First-principles data

## trigonal CuAg₃Co₂ (space group #156), (11-20) face, 8.1-Å-thick slab
HSE12s results
remark: doubtful: it includes the strain energy of another functional's geometry
specific surface energy: 0.89 J m⁻²

## monoclinic AgScF₄ (space group #14), (010) face, 10.3-Å-thick slab
DFT (LDA) results
remark: doubtful: it includes the strain energy of another functional's geometry
specific surface energy: 0.81 J m⁻²

## monoclinic Sn₃Ir₂ (space group #15), (100) face, 9.9-Å-thick slab
r2SCAN+SOC results
remark: doubtful: it includes the strain energy of another functional's geometry
specific surface energy: 1.06 J m⁻²

## CaMgGa3 (space group I-4m2), (100) surface, 8.5 Å film
r2SCAN-L results
remark: doubtful: it includes the strain energy of another functional's geometry
specific surface energy: 0.87 J m⁻²

## orthorhombic Ni₃CoFe (space group #63), (010) face, 17.3-Å-thick slab
DFT (LDA) results
remark: doubtful: it includes the strain energy of another functional's geometry
specific surface energy: 3.30 J m⁻²

## SnSeTe (space group Pnma), (010) surface, 8.0 Å film
MS-B86bl results
remark: doubtful: it includes the strain energy of another functional's geometry
specific surface energy: 0.17 J m⁻²

## CoNiCu4 (space group P3m1), (11-20) surface, 3.7 Å film
DFT-PBEsol results
specific surface energy: 2.20 J m⁻²

## cubic SnZr₃ (space group #221), (111) face, 15.3-Å-thick slab
DFT-PBEsol results
specific surface energy: 1.52 J m⁻²

## tetragonal SnCo₂Zr₂ (space group #127), (101) face, 11.9-Å-thick slab
DFT-r2SCAN results
specific surface energy: 1.83 J m⁻²

## tetragonal Sn₃FeLa (space group #107), (100) face, 7.0-Å-thick slab
PET-OMat-S (machine-learned potential) results
specific surface energy: 0.77 J m⁻²

## tetragonal Au₂Pd₃Pt (space group #123), (101) face, 13.6-Å-thick slab
r2SCAN+SOC results
specific surface energy: 1.59 J m⁻²

## tetrataenite (FeNi), (110) face, 3.5-Å-thick slab
r2SCAN+rVV10 results
remark: doubtful: it includes the strain energy of another functional's geometry
specific surface energy: 2.75 J m⁻²

## Sc5Co4Ga (space group P4/mmm), (110) surface, 4.4 Å film
HSEsol results
remark: doubtful: it includes the strain energy of another functional's geometry
specific surface energy: 1.84 J m⁻²

## tetragonal Sn₃CdTe₄ (space group #123), (110) face, 15.5-Å-thick slab
r2SCAN+SOC results
remark: doubtful: it includes the strain energy of another functional's geometry
specific surface energy: 0.21 J m⁻²

## HfZr2N (space group R-3m), (11-20) surface, 4.8 Å film
DFT (LDA) results
remark: doubtful: it includes the strain energy of another functional's geometry
specific surface energy: 2.31 J m⁻²

## trigonal SnHgS (space group #156), (11-20) face, 7.9-Å-thick slab
DFT-HSE06 results
remark: doubtful: it includes the strain energy of another functional's geometry
specific surface energy: 0.03 J m⁻²

## Au9Sn (space group C2/m), (010) surface, 6.2 Å film
DFT-r2SCAN results
specific surface energy: 0.92 J m⁻²

## orthorhombic CN (space group #58), (010) face, 13.2-Å-thick slab
r2SCAN+D3(BJ) results
remark: doubtful: it includes the strain energy of another functional's geometry
specific surface energy: 2.46 J m⁻²

## orthorhombic SnZn₅Ca₆ (space group #71), (100) face, 7.7-Å-thick slab
DFT-HSE06 results
remark: doubtful: it includes the strain energy of another functional's geometry
specific surface energy: 0.69 J m⁻²

## tetragonal InCuNi₂ (space group #139), (100) face, 3.8-Å-thick slab
MS1 results
remark: doubtful: it includes the strain energy of another functional's geometry
specific surface energy: 1.57 J m⁻²

## tetragonal Bi₂Fe (space group #140), (101) face, 10.9-Å-thick slab
WC results
remark: doubtful: it includes the strain energy of another functional's geometry
specific surface energy: 0.54 J m⁻²

## Mg3Hf2TaN6 (space group C2/m), (100) surface, 6.6 Å film
r2SCAN+SOC results
remark: doubtful: it includes the strain energy of another functional's geometry
specific surface energy: 1.36 J m⁻²

## tetragonal AlGaHf (space group #129), (100) face, 5.8-Å-thick slab
DFT-PBEsol results
specific surface energy: 1.84 J m⁻²

## Pd5Au4Bi (space group P4/mmm), (110) surface, 4.7 Å film
DFT-HSE06 results
remark: doubtful: it includes the strain energy of another functional's geometry
specific surface energy: 0.88 J m⁻²

## monoclinic AlGaSc₂N₄ (space group #12), (010) face, 4.6-Å-thick slab
DFT-r2SCAN results
specific surface energy: 2.83 J m⁻²

## MgSn5 (space group P-62m), (10-10) surface, 14.8 Å film
DFT-PBEsol results
specific surface energy: 0.41 J m⁻²

## tetragonal Cu₇Ag (space group #123), (110) face, 5.5-Å-thick slab
DFT-HSE06 results
remark: doubtful: it includes the strain energy of another functional's geometry
specific surface energy: 1.24 J m⁻²

## monoclinic AuPd₃Fe (space group #15), (001) face, 6.7-Å-thick slab
DFT-r2SCAN results
specific surface energy: 1.42 J m⁻²

## monoclinic SnCdO₃ (space group #11), (010) face, 8.1-Å-thick slab
MACE-MPA-0 (machine-learned potential) results
specific surface energy: 1.02 J m⁻²

## orthorhombic AlGa₂Ca (space group #62), (001) face, 5.6-Å-thick slab
HISS results
remark: doubtful: it includes the strain energy of another functional's geometry
specific surface energy: 0.92 J m⁻²

## orthorhombic Al₅Zn₂Sr (space group #71), (010) face, 11.0-Å-thick slab
DFT-r2SCAN results
specific surface energy: 0.90 J m⁻²

## trigonal RhRu₂ (space group #164), (0001) face, 12.8-Å-thick slab
DFT-PBEsol results
specific surface energy: 2.29 J m⁻²